DFT results

We ran DFT-PBEsol on titanium at a Σ5 coincidence-site-lattice symmetric tilt boundary in fcc Al, (310) plane and [001] tilt axis (solute concentration per unit boundary area: 0.99 nm⁻²) (remark: the same calculation in r2SCAN missed its lab check) and found that its segregation energy from its most stable site in bulk Al (negative if bound) (most stable site) is -0.08 eV.